Simulation summary

With DFT (LDA), we obtain for the (001) surface of C54 TiSi2 (Fddd) (4.2 Å film) a ⟨dNN⟩ of 2.455 Å, a film thickness t from the outermost nuclear positions of 2.193 Å and a minimum nearest-neighbour distance of 2.429 Å.
With DFT (LDA), we obtain for a neutral germanium vacancy (V(Ge)) (6-fold site) in ordered Ge₂.₅Si₀.₅N₄ (R3̄m, rhombohedral) (periodic cell with 28 atoms) (remark: doubtful: the moment doesn't fit the electron count, so bands are partly filled on this k-mesh) a net μ_spin per cell of 0.872 Bohr magnetons and a maximum atom-resolved spin moment of 0.164 Bohr magnetons.
With PET-MAD-S 1.6 (machine-learned potential), we obtain for PtPdSi₂ (Pmc2₁, orthorhombic) a formation enthalpy of -0.61 eV atom⁻¹.
With DFT-HSE06, we obtain for the (010) surface of ScGaAlN3 (Imm2) (6.6 Å film) an ionisation energy of 5.09 eV.
With DFT-r2SCAN, we obtain for the (0001) surface of hexagonal Na3Bi (P63/mmc) (4.8 Å film) a conduction band minimum below the vacuum level of 2.22 eV.
With DFT-PBE, we obtain for a film, in (100) orientation, of HfO₂ (around 10 angstroms thick, outermost oxygen swapped out for sulfur) an ionisation energy of 6.55 eV.
With DFT-PBE, we obtain for PbAl₂SnO₆ (R3, rhombohedral) a calculated largest gap near EF of 1.250 eV and a calculated energy gap between occupied and unoccupied states of 1.224 eV.
With GLLB-SC, we obtain for Ti₄Pt₄Ge₃Si (Amm2, orthorhombic) a calculated largest gap near EF of 1.462 eV and a calculated energy gap between occupied and unoccupied states of 1.462 eV.